| crystal | system | functional | remark | core-level Ni 2p3/2 binding-energy shift (relative to the substrate's own line) [eV] |
|---|---|---|---|---|
| clean NiSi(010) (Pnma setting, b the shortest axis) | surface Ni atom (bonded to 4 Si, and to S of the adsorbate; 0.2 Å above the adsorbate-free surface's top heavy atom; one of 2 alike) beside intact adsorbed H2S, surface coverage 0.89 nm⁻² | RPBE ΔSCF on r2SCAN+rVV10 geometries | its lab check passed, but had no case like this; the thin slab distorts; the surface is metastable, as it has a lower form; at best metastable, as a reacted form is lower; a bond of the surface opens | -0.74 |